Q: What does PBE+D3(BJ) give for rhombohedral ordered W0.5Mo0.5S2 in R3m, #160 (+0.75% biaxial strain in the (0001) plane)?
A: The out-of-plane strain normal to (0001) is -0.382 %.